Simulation summary

r²SCAN run on Hf5ZrS3 (space group R3) finished: density of states within about 0.4 eV of the Fermi level = 0.296 states/eV per atom, shear modulus (Hill average) = 64.90 GPa, Young's modulus (Hill average) = 168.1 GPa, energy of mixing from Zr2S and Hf2S in the P-3m1 structure = 0.922 meV/atom, Poisson's ratio (Hill average) = 0.295, longitudinal speed of sound in a polycrystal = 4.671 km/s
optPBE-vdW run on Au3 Pd4 Ti1 (space group I4/mmm, no. 139) finished: density of states within about 0.4 eV of the Fermi level = 0.538 states/eV per atom
GGA-PBEsol run on Si6 Ti3 V2 Zr1 (space group Pm, no. 6), neutral antisite Si on the Ti sublattice (next to 8 Si and 4 Ti), 24-atom supercell finished: density of states within about 0.4 eV of the Fermi level = 0.657 states/eV per atom
HSE06 run on Al1 Ga1 Mn2 Nb2 Ni2 (space group P-4m2, no. 115) finished: density of states within about 0.4 eV of the Fermi level = 0.527 states/eV per atom
GGA-PBEsol run on Rh1 Si2 Y2 (space group C2/m, no. 12) finished: density of states within about 0.4 eV of the Fermi level = 0.637 states/eV per atom
LDA run on Ta2NbNi3Al6 (space group Cm), neutral Nb-on-Al antisite (site 1 of 6), 36-atom cell finished: density of states within about 0.4 eV of the Fermi level = 0.636 states/eV per atom
MS-B86bl run on Au1 In1 Mg2 (space group P4/mmm, no. 123), substitutional Cu impurity at the Mg site, 1-in-16 replacement finished: density of states within about 0.4 eV of the Fermi level = 0.332 states/eV per atom
LDA run on silicon monotelluride (space group R-3m, no. 166), substitutional Ni impurity at the Si site, 1-in-14 replacement finished: density of states within about 0.4 eV of the Fermi level = 0.310 states/eV per atom